DFT results

[r2SCAN] tetragonal AcMn2Si2 (I4/mmm, #139): magnetic moment per atom = 0.00 μB per atom
[PBEsol] rock-salt GeSe: shear modulus = 50 GPa, elastic modulus = 120 GPa